Si(001)-2×1 with all other surface sites capped by H, band of the bend of SiH bonded to Cl and two Si (mixed with the wag of SiH2 bonded to two Si; the lower in wavenumber of 2 such; one mode per cell) at the reacting site before the step Cl* + H* → HCl(g) (with one atom from each of two neighbouring top atoms that aren't dimerised (SiH-Cl and SiH-H); each site atom also has an outer H), computational cell 2.4 nm² in area; r²SCAN+rVV10; weight of the assigned motion in the band 62 %
hydroxylated monoclinic HfO2(-111), with 2.3 terminal OH and 2.3 bridging OH per nm², band of the rock of CH3 bonded to C (mixed with the twist of CH2 bonded to C and Zn; wag of CH2 bonded to C and Zn; the lower in wavenumber of 2 such; 2 modes per cell) at the reacting site after the step O-H* + ZnEt2 → O-ZnEt* + C2H6, 1.3 nm² cell; r²SCAN+rVV10 (remark: the product may have lower forms); weight of the assigned motion in the band 54 %